{"compound": "Si(001)-(2×1) with no spectator adsorbates around the reaction site", "system": "reaction SiH2* → SiH* + H* (decomposition of an adsorbed fragment; the group's H moves to a surface Si atom that is bonded to its site) bridging neighbouring atoms of two dimers in one row (Ge and Ge), 2.36 nm² cell", "method": "transition-state theory on HSE06-D3(BJ)//r2SCAN+rVV10", "remark": "r2SCAN+rVV10 missed its lab check on barriers; a state with two lone dangling bonds may have a lower, spin-polarized form", "log10 of the rate constant of crossing the barrier in s⁻¹ (400 °C)": 4.9, "log10 of the rate constant of crossing the barrier in s⁻¹ (600 °C)": 6.8, "log10 of the rate constant of crossing the barrier in s⁻¹ (800 °C)": 8.0, "log10 of the rate constant of crossing the barrier in s⁻¹ (1000 °C)": 8.8}
{"compound": "dimerized Ge(100)-(2×1) with one terminal Ge-H bond per dimer atom", "system": "etch step (*Ge)2(*GeH)GeH + H2O(g) + NH3(g) → (*Ge)2(*GeH)Ge(OH) + H2(g) + NH3(g) (H2O replacing H, with NH3 as the proton's relay), 1.28 nm² cell", "method": "transition-state theory on HSE06-D3(BJ)//r2SCAN+rVV10 with a CCSD(T) cluster correction", "remark": "r2SCAN+rVV10 missed its lab check on barriers", "log10 of the rate constant of crossing the barrier in s⁻¹ (from the adsorbed state, 25 °C)": -19.0, "log10 of the rate constant of crossing the barrier in s⁻¹ (from the adsorbed state, 250 °C)": -6.4, "log10 of the rate constant of crossing the barrier in s⁻¹ (from the adsorbed state, 600 °C)": 0.2}
{"compound": "Si(100)(2×1)-H, one H atop each dimer atom", "system": "etch step (*Si)2(*SiH)Si(OH) + H2O(g) + H2O(g) → (*Si)2Si(OH)2 + *SiH2 + H2O(g) (H2O breaking the Si-Si dimer bond, with a second H2O as the proton's relay), 1.18 nm² cell", "method": "transition-state theory on HSE06-D3(BJ)//r2SCAN+rVV10", "remark": "r2SCAN+rVV10 missed its lab check on barriers", "log10 of the rate constant of crossing the barrier in s⁻¹ (from the adsorbed state, 25 °C)": -9.0, "log10 of the rate constant of crossing the barrier in s⁻¹ (from the adsorbed state, 250 °C)": -0.4, "log10 of the rate constant of crossing the barrier in s⁻¹ (from the adsorbed state, 600 °C)": 4.2}
{"compound": "clean silicon (001) 2×1 surface under an equibiaxial in-plane strain of +1.5%", "system": "reaction As (adatom) + Si (top layer) → As (top layer) + Si (adatom) (an adatom's exchange into the top layer), 2.44 nm² cell", "method": "transition-state theory on rev-vdW-DF2//r2SCAN+rVV10", "remark": "not checked against measurements; a bare dimer is flat rather than buckled in some state; a structure isn't fully relaxed; its electronic state is in doubt; on this stretched face a flat dimer may be lower; the path was followed in a higher electronic state", "log10 of the rate constant of crossing the barrier in s⁻¹ (400 °C)": 3.6, "log10 of the rate constant of crossing the barrier in s⁻¹ (600 °C)": 5.8, "log10 of the rate constant of crossing the barrier in s⁻¹ (800 °C)": 7.1, "log10 of the rate constant of crossing the barrier in s⁻¹ (1000 °C)": 8.1}
{"compound": "β-Si3N4(0001) with 6.0 NH2 and 6.0 NH per nm²", "system": "reaction N-Hf(NEtMe)3* + NH3 + NH3 → N-Hf(NH2)(NEtMe)2* + HNEtMe + NH3 (co-reactant's ligand exchange; following N-H* + Hf(NEtMe)4 → N-Hf(NEtMe)3* + HNEtMe; the grafted Hf is bonded to one NH and one NH2 of the surface), 1.50 nm² cell", "method": "transition-state theory on r2SCAN+rVV10", "remark": "this method missed its lab check on barriers; the products lie above the transition state", "log10 of the rate constant of crossing the barrier in s⁻¹ (from the adsorbed state, 100 °C)": 1.3, "log10 of the rate constant of crossing the barrier in s⁻¹ (from the adsorbed state, 200 °C)": 3.5, "log10 of the rate constant of crossing the barrier in s⁻¹ (from the adsorbed state, 300 °C)": 4.9, "log10 of the rate constant of crossing the barrier in s⁻¹ (from the adsorbed state, 400 °C)": 5.9}
{"compound": "α-cristobalite SiO2(101) with 4.9 single silanols per nm²", "system": "reaction O-Sn(NMe2)3* + OH → O-Sn(NMe2)2(OH)* + NMe2 (ligand's substitution by a radical; following O-H* + Sn(NMe2)4 → O-Sn(NMe2)3* + HNMe2; the grafted Sn is bonded to one O of the surface), 1.63 nm² cell", "method": "transition-state theory on RPBE//r2SCAN+rVV10", "remark": "not checked against measurements; an electron probably moves on adsorption; the products lie above the transition state; the saddle may be that of another motion; the surface has already gained unpaired spins", "log10 of the rate constant of crossing the barrier in s⁻¹ (from the adsorbed state, 100 °C)": 11.2, "log10 of the rate constant of crossing the barrier in s⁻¹ (from the adsorbed state, 200 °C)": 11.5, "log10 of the rate constant of crossing the barrier in s⁻¹ (from the adsorbed state, 300 °C)": 11.7, "log10 of the rate constant of crossing the barrier in s⁻¹ (from the adsorbed state, 400 °C)": 11.8}
{"compound": "Cl-covered Mo(110) (5.4 Cl atoms per nm² on the terrace)", "system": "etch step *MoCl3 + *Cl → MoCl4(g) (the Mo is an adatom, and takes Cl from the terrace), 1.12 nm² cell", "method": "transition-state theory on r2SCAN+rVV10", "remark": "not checked against measurements; a structure isn't fully relaxed; the products lie above the transition state", "log10 of the rate constant of crossing the barrier in s⁻¹ (25 °C)": 8.4, "log10 of the rate constant of crossing the barrier in s⁻¹ (250 °C)": 10.1, "log10 of the rate constant of crossing the barrier in s⁻¹ (600 °C)": 11.0}
{"compound": "a-Al2O3 surface at a coverage of 7.2 F nm⁻²", "system": "etch step HF(g) → F (on 1 Al) + H (on 1 O) (HF splitting its H-F bond, starting over Al and O), 1.11 nm² cell", "method": "transition-state theory on RPBE//r2SCAN+rVV10", "remark": "not checked against measurements; one patch of a glass that a learned potential made; the surface is metastable, as it has a lower form", "log10 of the rate constant of crossing the barrier in s⁻¹ (from the adsorbed state, 25 °C)": 5.2, "log10 of the rate constant of crossing the barrier in s⁻¹ (from the adsorbed state, 250 °C)": 8.6, "log10 of the rate constant of crossing the barrier in s⁻¹ (from the adsorbed state, 600 °C)": 10.4}